First-principles data

Calculations on Fm-3m TiN(100) on Fm-3m CaSe(100) with r²SCAN+rVV10 with HSE06 band edges (remark: this method failed a lab check: a barrier's change between two metals on one substrate) yield an electron barrier of 0.22 eV and a hole barrier of 2.63 eV.
With r²SCAN+rVV10, we obtain for tetragonal WSi$_2$(001)/cubic VN(100) a work of separation of 1.81 J/m², a shortest distance across of 1.79 Å and a contact potential of 0.85 eV.